Simulation summary

compound & space group & case & theory & remark & result \\
\hline
Sn5TeSe5 & P-1 & S substituting for Se (site 1 of 3), 1 in 15 & r²SCAN+D3(BJ)-ATM & - & DOS near E_F (about ±0.4 eV) 0.390 states/eV per atom \\
orthorhombic uranium boron carbide & Cmcm, No. 63 & - & DFT (PBEsol) & - & DOS near E_F (about ±0.4 eV) 1.118 states/eV per atom \\
monoclinic sodium strontium orthoborate & P2₁/c, No. 14 & Mg-on-Na substitution, 1/8 substitution & HSE06 hybrid DFT & - & calculated largest energy gap near the Fermi level 5.156 eV; calculated HOMO-LUMO gap 0.000 eV \\
Ba2RhIr3Sn4 & P-4m2 & neutral Ba vacancy, 30-atom cell, from the pure elements & MS-PBEl & doubtful: it includes the strain energy of another functional's geometry & defect formation enthalpy ΔH_f 3.5 eV \\